Simulation summary

formula, symmetry, theory, remark, ΔH_mix relative to Li4ScNbN4 (P2/m) and Na4ScNbN4 (P2/m) [meV per atom]
NbScLi2Na2N4, "Pm, no. 6", DFT (PBEsol), doubtful: the cell and its end members may not have kept one structure, 21.90
NbScLi3NaN4, "Pm, no. 6", PET-OMat-S (machine-learned potential), doubtful: the cell and its end members may not have kept one structure, 47.23